Calculated properties

crystal  space group  case  theory  density of states within about 0.2 eV of the Fermi level [states/eV per atom]
YTaN2  #166  (10-10) surface, 5.6 Å film  N12  0.532